When O3-NaScO2 (R-3m) is calculated with r2SCAN+rVV10, the magnetic moment per atom is 0.00 μ_B/atom.
We ran HSE06 on Ga3O3(AsO4) (R3m) and found that its calculated E_g is 4.70 eV.